X2-Er2SiO5 (C2/c), (001) surface, ending in Er over O, O, O, Er and 2 O, from the bulk band edges | HSE06 (remark: 4f levels left out) | conduction band minimum below the vacuum level 0.33 eV
monoclinic Y2O3 (C2/m), (100) surface, ending in YO over O, from the bulk band edges | HSE06 | conduction band minimum below the vacuum level -0.28 eV; vs experiment: Y2O3 (Ia-3): electron affinity 1.84 eV
(110)-oriented AgAlSeS surface (I212121, orthorhombic), Se-terminated, with AgAl beneath, from the bulk band edges | r2SCAN | conduction band minimum below the vacuum level 4.08 eV
(102)-oriented DyBi2O4Br surface (P4/mmm, tetragonal), O-terminated, with O and Bi beneath, from the bulk band edges | HSE06 (remark: 4f levels left out) | conduction band minimum below the vacuum level 4.03 eV
(001)-oriented IrSbS surface (Pca21, orthorhombic), S-terminated, with Ir beneath, from the bulk band edges | r2SCAN | conduction band minimum below the vacuum level 4.24 eV
alpha-GaPO4 (P3121), (01-12) surface, ending in O over O, from the bulk band edges | r2SCAN | conduction band minimum below the vacuum level 3.00 eV
(11-1)-oriented TaS4 surface (C2/c, monoclinic), terminated by 3 S, with S beneath, from the bulk band edges | HSE06 | conduction band minimum below the vacuum level 3.45 eV
(110)-oriented BaCaGa4O8 surface (Imm2, orthorhombic), O-terminated, with GaO beneath, from the bulk band edges | HSE06 | conduction band minimum below the vacuum level 3.09 eV